DFT results

When a KNbO3/LaScO3 heterostructure (substrate: LaAl0.5Y0.5O3(001)) is calculated with a dielectric-dependent hybrid with spin–orbit coupling (remark: this method failed a lab check: barrier for electrons), the CBM of LaScO3 relative to KNbO3 is 3.155 eV. We ran r²SCAN+rVV10 on ScVO4(101) deposited on GaAs(110) and found that its work of separation per unit area is 0.42 J m-2, its smallest cross-interface atomic separation is 2.05 Å and its interface dipole potential step ΔV is -0.91 eV. When a film of crystalline HfTiC2 on amorphous HfO2, interfacial oxygen 7 nm⁻² is calculated with r²SCAN with HSE06 band edges (remark: a learned potential made the glass; doubtful), the hole barrier height is 4.141 eV. We ran r²SCAN+rVV10 on polar orthorhombic hafnia-type HfO2(210) with a CoAl(110) overlayer (remark: this method failed a lab check: a work of adhesion's change between two substrates) and found that its interface separation energy is 1.36 J m-2, its work of adhesion (capped at twice the metal surface energy) is 1.36 J m-2 and its Young contact angle θY is 119 °.